Simulation summary

- Cd1 Se4 Zn3 (P-43m, No. 215), F interstitial defect (F_i): r2SCAN volume that one added F atom takes up 3.4 Å³, change of the cell's net moment with one F atom added 0.00 μB
- K2NiF4-type Ba2PbO4(101): r2SCAN surface energy 0.8 J/m2
- monazite-type SrCrO4: evGW0 from r2SCAN least direct gap by evGW0 5.86 eV
- TlI-type SnS: r2SCAN+rVV10 net magnetic moment 0.0 μB/atom